According to PBEsol on r2SCAN geometries, a rhenium dopant on a titanium site in TiC (Fm-3m) (element-rich limits at μ_i = μ_i(pure element) or where a vacancy formation energy reaches zero, other compounds neglected) (remark: not checked against measurements) has a solution energy of Re under Ti-rich conditions, relative to bulk Re of 0.54 eV and a solution energy of Re under C-rich conditions, relative to bulk Re of -0.13 eV.
According to optB86b-vdW on r2SCAN geometries, a hafnium dopant on a tungsten site in WC (P-6m2) (element-rich limits at μ_i = μ_i(pure element) or where a vacancy formation energy reaches zero, other compounds neglected) (remark: not checked against measurements; may not be converged with the cell's size) has a solution energy of Hf under W-rich conditions, relative to bulk Hf of 0.68 eV and a solution energy of Hf under C-rich conditions, relative to bulk Hf of 0.19 eV.